According to CCSD(T)//ωB97X-D3(BJ), the gas-phase dissociation RuOCl → RuO + Cl (remark: not checked against measurements; some of this molecule's thresholds have a large triples correction; a ground state's spin is unsure) has a BDE at 0 K of 3.61 eV.

At the r2SCAN-D4//ωB97X-D3(BJ) level, the gas-phase dissociation ZnEt(NCO) → Zn(NCO) + C2H5 (remark: not checked against measurements) shows a BDE at 0 K of 2.84 eV.

At the r2SCAN-D4//ωB97X-D3(BJ) level, the gas-phase dissociation BMe(OH2) → BMe + H2O (remark: not checked against measurements) shows a BDE at 0 K of 0.20 eV.

At the r2SCAN-D4//ωB97X-D3(BJ) level, the gas-phase dissociation RuHCl3 → RuCl3 + H (remark: not checked against measurements; a ground state's spin is unsure) shows a BDE at 0 K of 2.30 eV.

At the B2GP-PLYP-D3(BJ)//ωB97X-D3(BJ) level, bond scission in a free Ti(NH2)4 molecule to form Ti(NH2)3 and NH2 (remark: not checked against measurements) shows a BDE at 0 K of 3.73 eV.

At the ωB97M-V//ωB97X-D3(BJ) level, bond scission in a free Ga(O2CH)3 molecule to form Ga(O2CH)2 and O2CH (remark: not checked against measurements) shows a BDE at 0 K of 4.63 eV.

According to B2GP-PLYP-D3(BJ)//ωB97X-D3(BJ), gas-phase MgFCl fragmenting into MgCl and atomic fluorine (remark: not checked against measurements) has a BDE at 0 K of 5.91 eV.

According to r2SCAN-D4//ωB97X-D3(BJ), the gas-phase dissociation CrO2F → CrOF + O (remark: not checked against measurements) has a BDE at 0 K of 5.14 eV.

According to r2SCAN-D4//ωB97X-D3(BJ), gas-phase SiOCl fragmenting into SiCl and atomic oxygen (remark: not checked against measurements) has a BDE at 0 K of 5.82 eV.

According to r2SCAN-D4//ωB97X-D3(BJ), bond scission in a free Mo(CO)2(N2) molecule to form Mo(CO)(N2) and CO (remark: not checked against measurements; a ground state's spin is unsure) has a BDE at 0 K of 2.50 eV.

At the r2SCAN-D4//ωB97X-D3(BJ) level, the gas-phase dissociation GeH(GeH3) → Ge(GeH3) + H (remark: not checked against measurements) shows a BDE at 0 K of 2.81 eV.

At the PBE0-D3(BJ)//ωB97X-D3(BJ) level, the gas-phase dissociation WOF4(NHMe2) → WOF3(NHMe2) + F (remark: not checked against measurements) shows a BDE at 0 K of 4.86 eV.

At the CCSD(T)//ωB97X-D3(BJ) level, the gas-phase dissociation TMDSO → (CH3)2SiHOSi(CH3)2 + H (parent molecule: 1,1,3,3-tetramethyldisiloxane) (remark: not checked against measurements) shows a BDE at 0 K of 4.03 eV.

At the PBE0-D3(BJ)//ωB97X-D3(BJ) level, gas-phase CHFBrI fragmenting into CHFI and atomic bromine (remark: not checked against measurements) shows a BDE at 0 K of 2.70 eV.

According to PBE0-D3(BJ)//ωB97X-D3(BJ), the gas-phase dissociation ScMe2 → ScMe + CH3 (remark: not checked against measurements) has a BDE at 0 K of 2.64 eV.

At the B2GP-PLYP-D3(BJ)//ωB97X-D3(BJ) level, bond scission in a free FeF(CO) molecule to form FeF and CO (remark: not checked against measurements; spin-contaminated; a ground state's spin is unsure) shows a BDE at 0 K of 1.47 eV.

At the B2GP-PLYP-D3(BJ)//ωB97X-D3(BJ) level, the gas-phase dissociation GeMeI3 → GeMeI2 + I (remark: not checked against measurements) shows a BDE at 0 K of 2.65 eV.

According to PBE0-D3(BJ)//ωB97X-D3(BJ), the gas-phase dissociation GeCl3(NMe2) → GeCl2(NMe2) + Cl (remark: not checked against measurements) has a BDE at 0 K of 3.68 eV.

At the r2SCAN-D4//ωB97X-D3(BJ) level, the gas-phase dissociation Si2Me6 → SiMe3 + SiMe3 (remark: not checked against measurements) shows a BDE at 0 K of 3.13 eV.

At the r2SCAN-D4//ωB97X-D3(BJ) level, the gas-phase dissociation GeH2(OH) → GeH2 + OH (remark: not checked against measurements) shows a BDE at 0 K of 3.29 eV.

According to B2GP-PLYP-D3(BJ)//ωB97X-D3(BJ), the gas-phase dissociation GeH3(OiPr) → GeH2(OiPr) + H (remark: not checked against measurements) has a BDE at 0 K of 3.42 eV.

At the ωB97M-V//ωB97X-D3(BJ) level, the gas-phase dissociation GeF4(NMe3) → GeF4 + NMe3 (remark: not checked against measurements) shows a BDE at 0 K of 1.00 eV.

At the B2GP-PLYP-D3(BJ)//ωB97X-D3(BJ) level, the gas-phase dissociation InMeI → InMe + I (remark: not checked against measurements) shows a BDE at 0 K of 1.69 eV.

At the r2SCAN-D4//ωB97X-D3(BJ) level, Zn(CF3)(g) dissociating to Zn(g) and CF3(g) (remark: not checked against measurements) shows a BDE at 0 K of 0.76 eV.